Computed values

compound; case; functional; remark; result
amorphous In-Zn oxide (In:Zn = 5:1); O atom (bonded to 3 In at 2.03 to 2.16 Å), defect-free, quenched sample 7; LAK on r²SCAN geometries; "such values missed their lab check; a learned potential made the glass"; oxygen-17 quadrupolar coupling C_Q 4.71 MHz
amorphous 2:1:2 indium-gallium-zinc oxide; "O atom (of a hydroxyl; neighbours Ga at 1.98 Å (which has 4 O), In at 2.24 Å (5 O), In at 2.31 Å (6 O); H at 1.031 Å; 1.03 Å from the defect) at interstitial H (charge +1; as a hydroxyl; nearest metals In at 2.6 Å, In at 2.7 Å, Ga at 2.7 Å, In at 2.8 Å and In at 3.0 Å)"; DFT-r2SCAN; "such values missed their lab check; a learned potential made the glass; the sign means little, as η is near 1"; "oxygen-17 quadrupolar coupling C_Q -2.99 MHz; EFG asymmetry parameter η 0.92"
a-GaZnO (Ga:Zn = 2:1); "O atom (bonded to 2 Ga and 1 Zn; 3.90 Å from the defect) at an O vacancy holding one H (charge +1; as H on metal; the missing O was bonded to 2 Ga and 1 Zn; nearest metals Ga at 1.9 Å, Zn at 2.0 Å, Ga at 2.5 Å, Ga at 2.5 Å and Zn at 3.5 Å)"; HSE06 on r²SCAN geometries; "such values missed their lab check; a learned potential made the glass; includes a lasting rearrangement of the glass"; oxygen-17 quadrupolar coupling C_Q 5.52 MHz
amorphous 4:2:3 indium-gallium-zinc oxide; "O atom (bonded to 2 Ga and 1 Zn; 3.30 Å from the defect) at an O vacancy holding one H (charge -1; as H on metal; the missing O was bonded to 1 In, 1 Ga and 1 Zn; nearest metals Ga at 1.8 Å, Zn at 2.5 Å, In at 2.6 Å, Zn at 3.0 Å and In at 3.5 Å)"; LAK on r²SCAN geometries; "such values missed their lab check; a learned potential made the glass; it may ionize in a larger cell; metals trap two of the electrons, and in HSE06 such forms are almost never as stable as charge +1"; oxygen-17 quadrupolar coupling C_Q 4.15 MHz